- α-cristobalite SiO2(101) with 4.9 single silanols per nm², surface O atom (bonded to Si, and to Mo of the adsorbate; 0.5 Å below the adsorbate-free surface's top heavy atom) beside the adsorbed product of the step O-Mo(NtBu)2(NMe2)* + H2O → O-Mo(NtBu)2(OH)* + HNMe2 (earlier: Mo(NtBu)2(NMe2)2 binds at O-H and loses NMe2 as HNMe2), coverage 0.61 per nm²: r2SCAN ΔSCF on r2SCAN+rVV10 geometries (remark: its lab check passed, but had no case like this; the product may have lower forms) O 1s core ionization energy (relative to the vacuum level of the surface with no adsorbate, calibrated using one experimental peak) 536.87 eV, O 1s BE shift from the substrate signal -1.10 eV, ΔBE_initial(O 1s) vs. substrate peak -0.13 eV, final-state (screening) contribution to the O 1s binding energy shift from the substrate line -0.97 eV